DFT results

DFT (r2SCAN) predicts that CaMn3P2 (C2/m) has a nearest neighbours (Mn–P) of 2.35 Å and a nearest neighbours (Ca–P) of 2.93 Å.
DFT (r2SCAN) gives the La-Pd-Au-Zn compound LaPd2Au2Zn (Cmmm) a nearest neighbours (Au–Zn) of 2.67 Å, a nearest neighbours (Pd–Zn) of 2.68 Å and a nearest neighbours (La–Au) of 3.09 Å.
DFT (r2SCAN) gives vanadium chromium boride (VCr2B4) (Immm) a nearest neighbours (B–B) of 1.73 Å, a nearest neighbours (Cr–B) of 2.15 Å and a nearest neighbours (V–B) of 2.27 Å.
DFT (r2SCAN) gives the Ag-Ga-Al compound AgGa2Al2 (R-3m) a nearest neighbours (Ag–Al) of 2.84 Å and a nearest neighbours (Ga–Al) of 2.85 Å.
DFT (r2SCAN) gives the Nb-Au compound NbAu (Cmme) a nearest neighbours (Au–Au) of 2.83 Å and a nearest neighbours (Nb–Nb) of 2.83 Å.
DFT (r2SCAN) gives CaY5Zn6 (Cmmm) a nearest neighbours (Y–Zn) of 3.05 Å and a nearest neighbours (Ca–Zn) of 3.14 Å.
r2SCAN+rVV10 gives potassium silver bromide (K2Ag2Br5) (P4/mmm) a nearest neighbours (Ag–Br) of 2.64 Å and a nearest neighbours (K–Br) of 3.32 Å.
r2SCAN+rVV10 predicts that C10H10CuN2O4 (P-1) has a nearest neighbours (H–C) of 1.08 Å, a nearest neighbours (N–C) of 1.16 Å, a nearest neighbours (C–O) of 1.26 Å, a nearest neighbours (C–C) of 1.38 Å and a nearest neighbours (Cu–O) of 1.97 Å.
r2SCAN+U+rVV10 gives VHBr4 (C2/c) a nearest neighbours (H–Br) of 1.71 Å and a nearest neighbours (V–Br) of 2.51 Å.
r2SCAN+rVV10 predicts that KAuI2Br (I4/mmm) has a nearest neighbours (Au–Br) of 2.45 Å, a nearest neighbours (Au–I) of 2.68 Å and a nearest neighbours (K–I) of 4.01 Å.
r2SCAN+rVV10 gives Cs2BeSnSe4 (Fddd) a nearest neighbours (Be–Se) of 2.31 Å, a nearest neighbours (Sn–Se) of 2.51 Å and a nearest neighbours (Cs–Se) of 3.67 Å.
DFT (r2SCAN) predicts that Na5Ti2S6 (C2/c) has a nearest neighbours (Ti–S) of 2.25 Å and a nearest neighbours (Na–S) of 2.76 Å.
DFT (r2SCAN) gives Ni5Cu5Zn2 (C2/m) a nearest neighbours (Ni–Cu) of 2.47 Å, a nearest neighbours (Cu–Cu) of 2.48 Å and a nearest neighbours (Ni–Zn) of 2.48 Å.
DFT (r2SCAN) predicts that calcium aluminum germanide (Ca2AlGe2) (P4/mbm) has a nearest neighbours (Ge–Ge) of 2.53 Å, a nearest neighbours (Al–Ge) of 2.75 Å and a nearest neighbours (Ca–Ge) of 3.01 Å.
r2SCAN+U predicts that cesium lanthanum neptunium oxide (Cs2LaNp3O12) (C2/m) has a nearest neighbours (Np–O) of 1.92 Å, a nearest neighbours (La–O) of 2.42 Å and a nearest neighbours (Cs–O) of 3.30 Å.
r2SCAN+rVV10 gives potassium lithium silver selenide (K2LiAgSe2) (Ibam) a nearest neighbours (Li–Se) of 2.65 Å, a nearest neighbours (Ag–Se) of 2.77 Å and a nearest neighbours (K–Se) of 3.30 Å.
r2SCAN+rVV10 predicts that the Mg-In-Bi compound Mg2In5Bi5 (C2/m) has a nearest neighbours (Mg–Bi) of 2.97 Å and a nearest neighbours (In–Bi) of 3.00 Å.
r2SCAN+rVV10 gives C13H10N2O6S (P-1) a nearest neighbours (O–S) of 1.44 Å.
DFT (r2SCAN) predicts that the Ta-Nb-Mo compound TaNb2Mo (F-43m) has a nearest neighbours (Nb–Nb) of 2.82 Å, a nearest neighbours (Ta–Mo) of 2.82 Å and a nearest neighbours (Ta–Nb) of 2.82 Å.
r2SCAN+rVV10 gives Rb4HCl3 (Cmmm) a nearest neighbours (Rb–H) of 3.13 Å and a nearest neighbours (Rb–Cl) of 3.22 Å.
r2SCAN+rVV10 predicts that PbCdZnCl6 (P-31c) has a nearest neighbours (Zn–Cl) of 2.46 Å, a nearest neighbours (Cd–Cl) of 2.62 Å and a nearest neighbours (Pb–Cl) of 2.89 Å.
r2SCAN+rVV10 gives rubidium potassium niobium bromide (RbKNbBr6) (P-31c) a nearest neighbours (Nb–Br) of 2.58 Å, a nearest neighbours (K–Br) of 3.26 Å and a nearest neighbours (Rb–Br) of 3.37 Å.
r2SCAN+U gives Y2NpO6 (Immm) a nearest neighbours (Np–O) of 2.13 Å and a nearest neighbours (Y–O) of 2.28 Å.
DFT (r2SCAN) gives the Eu-Ga-Al compound EuGa2Al2 (I4/mmm) a nearest neighbours (Ga–Ga) of 2.49 Å, a nearest neighbours (Ga–Al) of 2.60 Å and a nearest neighbours (Eu–Ga) of 3.27 Å.